Simulation summary

Compound; Case; Functional; Al-F Wiberg bond order (forming bond)
the first transition state in the aqueous cleavage of the Al-Sb bond of Al(OH)2(H2O)-SbH2 (a cluster model of AlSb) by HF; "3 further explicit waters, etchant at 1 mol/L, a path on which the metal first binds the new group; at this point: Al-F forms and H transfer"; ωB97M-V/SMD//B3LYP-D4; 0.17